Simulation summary

r2SCAN on HSE06 geometries predicts that germanium on the magnesium site in cubic MgO (No. 225) (charge +1, spin 1/2, about Oh symmetry, nucleus: Mg with 6 O at 2.07 to 2.15 Å, 4.24 Å from the atom with the most spin, mean of 6 alike) (remark: this charge is never the stable one) has a quadrupole coupling eQVzz/h of ²⁵Mg of 2.06 MHz and a net spin on the atom (in its Voronoi cell) of 0.009 electrons.